Simulation summary

We ran r²SCAN on Ni13Pd2(012) surface (space group P-1) and found that its surface energy is 2.03 J/m². We ran r²SCAN on Ga6GdO36ScY16(010) surface (space group Cm) and found that its surface energy is 2.09 J/m². When the (10-10) surface of Fe12CN2 (space group P312) is calculated with r²SCAN, the surface energy is 2.01 J/m². When Ag6As4FO13(11-1) surface (space group Cm) is calculated with r²SCAN, the surface energy is 0.28 J/m². When the (10-11) surface of Ge3Te2O12 (space group R-3) is calculated with r²SCAN, the surface energy is 0.60 J/m². When BInMg2O5(201) surface (space group Pbam) is calculated with r²SCAN+rVV10, the surface energy is 1.27 J/m². We ran r²SCAN on Ca2Li3N4P(110) surface (space group C2/m) and found that its surface energy is 0.47 J/m². We ran r²SCAN on zinc blende ruthenium carbide(331) surface (remark: may be polar) and found that its surface energy is 2.41 J/m². When In16S16Se7Sn(100) surface (space group Cmm2) is calculated with r²SCAN (remark: perhaps lowered by a distortion), the surface energy is 0.44 J/m². We ran r²SCAN on Co4Cu3Hf4Mg3Sb7(010) surface (space group Imm2) (spin-unpolarized) (remark: may be polar) and found that its surface energy is 0.94 J/m². We ran r²SCAN on LiMgN2Y(01-11) surface (space group P3m1) (remark: may be polar) and found that its surface energy is 1.23 J/m². We ran r²SCAN on Ca3Ge5Lu2(120) surface (space group Pbcm) and found that its surface energy is 0.90 J/m².